PET-OMAD-S (machine-learned potential) run on CoPdS3 (R3c) (remark: without LO-TO splitting) finished: highest zone-center phonon frequency = 387 cm⁻¹
DFT-LDA run on trigonal HfZrPtS6 (P3m1) finished: formation energy = -1.37 eV per atom